We ran r2SCAN on tetragonal GaNi3 (I4/mmm, #139) and found that its resistivity times mean free path, ρλ (in the basal plane) is 10.52 10⁻¹⁶ Ω m² and its resistivity times mean free path, ρλ (along c) is 5.976 10⁻¹⁶ Ω m².
We ran LDA on hexagonal AgBaGe (P-6m2, #187) and found that its resistivity times mean free path, ρλ (in the basal plane) is 12.45 10⁻¹⁶ Ω m² and its resistivity times mean free path, ρλ (along c) is 27.77 10⁻¹⁶ Ω m².